Q: What does r2SCAN give for an O atom (bonded to 3 Ga; 3.14 Å from the defect) at an O vacancy (charge +2; the missing O was bonded to 3 Ga and 1 Zn; nearest metals Ga at 2.1 Å, Zn at 2.3 Å, Ga at 2.4 Å, Ga at 2.4 Å and Ga at 3.1 Å) in amorphous InGaZnO4 of low density (5.53 g/cm³) (remark: not checked against measurements; a learned potential made the glass; without the cell's charged background, about 0.2 eV higher per unit of positive charge; with the core hole its sign may differ)?
A: The initial-state O 1s binding-energy shift (relative to its element's mean in the defect-free film) is 0.57 eV and the initial-state O 1s binding-energy shift (relative to the same atom without the defect) is 0.38 eV.